[RPBE ΔSCF on r2SCAN+rVV10 geometries] pristine TiN (100) facet, surface Ti atom (bonded to 5 N, and to O of the adsorbate; 0.1 Å below the adsorbate-free surface's top heavy atom; one of 3 alike) beside intact adsorbed tricarbonyl(1,3-cyclohexadiene)ruthenium, surface concentration Γ = 0.86 nm⁻² (remark: its lab check passed, but had no case like this; its calibration, in a metal, may not carry over): EB(Ti 2p3/2) (EF = 0, calibrated to one experimental line) = 454.90 eV
[CCSD(T)//PBE0-D3(BJ)] the gas-phase reaction BH2(NiPr2) → BH + HNiPr2 (remark: not checked against measurements): ΔH_rxn at 298 K = 483.0 kJ/mol
[B2GP-PLYP-D3(BJ)//ωB97X-D3(BJ)] F atom elimination from GeF₂(OH)₂ upon gas-phase electron capture to leave the GeF(OH)₂⁻ anion (remark: not checked against measurements): thermochemical threshold at 0 K = 2.56 eV
[optB88-vdW//r2SCAN+rVV10] amorphous SiO2 with 4.1 OH per nm², reaction [C2F3O2]* + HfCl4 → Cl* + [C2F3O2]HfCl3 at a full inhibitor layer of CF3COOH (bound by CF3COOH + OH* → C2O2F3* + H2O; 3.4 per nm²), 1.45 nm² cell (remark: not checked against measurements; an unconfirmed saddle; one patch of a glass that a learned potential made; the slab has a lower form): energy of the transition state with respect to the separated reactants = 0.43 eV, activation barrier from the adsorbed state = 1.19 eV
[harmonic transition-state theory on r2SCAN+rVV10//rev-vdW-DF2] the reaction cyclo[CH(SiCl)CHCHCHCH]* → (Cp)* + SiCl* on Co/Si-terminated CoSi2(110) (remark: the same calculation in rev-vdW-DF2 missed its lab check on barriers): log10(k1/s⁻¹), forward step, T = 200 °C = 5.4, log10(k1/s⁻¹), forward step, T = 300 °C = 7.0, log10(k1/s⁻¹), forward step, T = 400 °C = 8.1, base-10 logarithm of the per-site reverse rate constant in s⁻¹ at 300 °C and unit coverages = 2.3
[r2SCAN+rVV10] otherwise H-terminated Si(110), reaction Si2Cl6(g) → SiCl3* + SiCl3* (dissociative adsorption) at two bonded surface atoms (bare Si and bare Si), lateral cell size 1.25 nm² (remark: its k-points omit Γ, so the gap may be too wide): calculated electronic gap of the thin slab model with its surface states prior to the reaction step = 0.98 eV, calculated thin-slab band gap including surface states after the reaction and removal of any gaseous product = 2.04 eV
[RPBE] fcc Ir (Fm-3m), In migration by the vacancy mechanism, path: the lowest for long-range travel, on Ir's site, paired with a vacancy of Ir (remark: the same calculation in PBEsol missed its lab check): migration volume ΔVm = ∂Em/∂P = 3.6 Å^3, rate of change of the diffusion barrier with equibiaxial tensile strain in the (111) plane, lowest value over orientations = -154 meV/%, strain derivative of the migration barrier for biaxial strain in the (111) plane (tensile positive), maximum over orientations = -71 meV/%, min. dE_m/dε over orientations (uniaxial stress ∥ [100], tensile ε > 0) = -183 meV/%, highest change in migration barrier per unit tensile strain over all orientations, uniaxial stress along [100] = 59 meV/%
[r2SCAN+rVV10//rev-vdW-DF2] the reaction Rh(C2H4)2(acac)* → Rh(CH3C(O)CHC(CH2)O)(C2H4)2* + H* on Rh(111) precovered with 23.5 B per nm², 1.57 nm² cell, acac: acetylacetonate (remark: this method puts whole depositions too far uphill; an adsorbed state may be short-lived; the surface itself rearranges; the layer rearranges into a lower form than its reference; the layer has a lower arrangement that the search missed; the search may have missed a lower arrangement of the layer; the slab's lower magnetic state isn't used): reaction energy with each species adsorbed separately = -2.24 eV
[DFT (PBEsol)] Ru (P6₃/mmc), Cl interstitial at a prismatic ⟨a⟩ edge dislocation, b = 1/3⟨11-20⟩, ξ ∥ [0001], gliding on (1-100), periodic images of the defect 8.5 Å apart along the line (remark: the same calculation in r2SCAN missed its lab check in other metals): segregation energy to the dislocation, sign chosen so that positive means attraction = 5.28 eV
[LAK on r2SCAN geometries] a-InGaZnO₄, O atom (bonded to 2 Ga and 1 Zn; 3.46 Å from the defect) at an O vacancy (charge 0; the missing O was bonded to 1 Ga and 2 Zn; nearest metals Zn at 1.6 Å, Ga at 1.7 Å, Zn at 1.8 Å, Zn at 2.7 Å and Zn at 3.3 Å) (remark: such values missed their lab check; a learned potential made the glass): oxygen-17 quadrupolar coupling C_Q = 4.40 MHz
[DFT (r2SCAN)] ZrO₂ (P4₂/nmc), tetragonal structure, in tension along [001], other stresses relaxed (remark: past the first instability in r2SCAN): minimum Zr–O distance at maximum stress among atoms that are neighbors in the unstrained crystal = 2.02 Å, d_max(Zr–O) at peak stress over pairs that are neighbors at zero strain = 2.76 Å
[optB88-vdW//rev-vdW-DF2] reaction Mo((CH3)3CN)2(N(CH3)2)2* → Mo((CH3)3CN)2(N(CH3)2)* + N(CH3)2* on Mo/N-terminated β-Mo2N(001) (remark: this method puts whole depositions too far uphill; the program warned about an electronic state): reaction energy with each species adsorbed separately = -0.10 eV
[B2GP-PLYP-D3(BJ)//ωB97X-D3(BJ)] the gas-phase dissociation SnO2 → SnO + O (remark: not checked against measurements): energy required to break the bond at T = 0 K = 2.33 eV
[r2SCAN+rVV10] hydroxylated monoclinic HfO2(-111), with 2.3 terminal OH and 2.3 bridging OH per nm², MoO2Cl2 adsorbed, 1.31 nm² cell (remark: not checked against measurements): energy of molecular adsorption, with negative values meaning bound = -2.40 eV
[r2SCAN+rVV10] Si₄O₅N₂ (amorphous), reaction Si-N + H2O → Si-OH + H-N of one molecule with one Si-N bond, at one 1.73 Å bond picked as typical, with the attacked Si bonded to 2 O and 2 N, and the leaving N to 3 Si at angles of 107° and 129° to the bond, in the product (remark: a learned potential made the glass; the attacked bond doesn't fully break): Bader charge on Si at the site of attack = 3.20 e, leaving N Bader charge = -2.05 e, Bader charge of the oxygen from the molecule = -1.43 e, partial charge (Bader) on the transferred H = 0.49 e
[CCSD(T)//ωB97X-D3(BJ)] abstraction GeH₄(g) + CH₃(g) → GeH₃(g) + CH₄(g): ΔrH(298 K) = -75.9 kJ/mol
[DFT (r2SCAN)] amorphous indium gallium zinc oxide with an atomic ratio of In:Ga:Zn = 3:2:1, O atom (bonded to 1 In and 2 Ga; 3.27 Å from the defect) at an O vacancy holding one H (charge -1; as H on metal; the missing O was bonded to 2 In, 1 Ga and 1 Zn; nearest metals Ga at 2.1 Å, In at 2.1 Å, Zn at 2.4 Å, In at 2.5 Å and In at 3.6 Å) (remark: such values missed their lab check; a learned potential made the glass; metals trap two of the electrons, and in HSE06 such forms are almost never as stable as charge +1; includes a lasting rearrangement of the glass): oxygen-17 quadrupolar coupling C_Q = 4.10 MHz, quadrupolar asymmetry parameter ηQ = 0.78
[r2SCAN+rVV10] amorphous TiO2 with 4.1 OH per nm², carrying the product of O-H* + Ru(tmm)(CO)3 → O-Ru(CO)3(tmm·H)*, reaction Ru(CO)3(tmm·H)* + H2 → Ru(CO)2(tmm·H)(H2)* + CO, 1.46 nm² cell (remark: one patch of a glass that a learned potential made): product-state length of the newly formed Ru–H bond = 1.80 Å
[ωB97M-V//ωB97X-D3(BJ)] CHBrI⁻(g) → CHI⁻(g) + Br(g) (remark: not checked against measurements): reaction energy for dissociation at 0 K = 3.10 eV
[DFT (PBEsol)] Ruddlesden-Popper Sr₃Ti₂O₇ with 1 La_Sr + 1 Na_Sr in a supercell of 2 formula units, lowest arrangement found, stress-free, space group P1, the ideal Ruddlesden-Popper cell's axes a ≤ b (remark: the same calculation in PBEsol on the r2SCAN+rVV10 structure missed its lab check): high-frequency dielectric constant along a = 5.47, clamped-ion permittivity along the b axis = 5.47, high-frequency dielectric constant along c = 5.01
[BEEF-vdW on rev-vdW-DF2 geometries] bare Ta(110), ordered monolayer of the thiol C6H6S (R-SH → RS* + ½ H2, R = phenyl), 3.72 molecules per nm², 2 per cell (remark: this kind of calculation missed its lab check; such changes were mostly too negative; a packing with broken molecules is lower, so the layer may not last): work function change upon coating = -1.77 eV
[DD-PBE0] substitutional N on the O site in amorphous In-Zn-O (In:Zn = 2:1), 4-fold O site, pre-defect In–O distances 2.13/2.17/2.18/2.24 Å (remark: a learned potential made the glass; not checked against measurements, and a related check on crystals missed; a single hole may be bound too weakly; one site in one model): effective electron–electron correlation energy U = -0.53 eV
[B3LYP-D4/C-PCM with no outer waters] [Ga(H₃SiO₄)(OH)(H₂O)₄]⁺(aq), octahedral, singlet, ligand bound by 1 O, protonated at O ×3; ligand, in any protonation state: silicate: Ga–O bond distance to the ligand = 1.883 Å, Ga–OOH distance = 1.857 Å, length of the shortest Ga–OH₂ bond = 2.075 Å, greatest gallium–oxygen bond length to an aqua ligand = 2.110 Å
[r2SCAN+rVV10] initially bare bixbyite Y₂O₃(111) surface at an adsorbed HCl coverage of 4.6 nm⁻², A = 1.94 nm² per surface cell (remark: a rebuilt layer, which a real surface needn't reach): q_H from Bader charge analysis, averaged over added H with 1 O in the first coordination shell = 0.58 e, mean H-O bond length for added H bonded to 1 O = 0.967 Å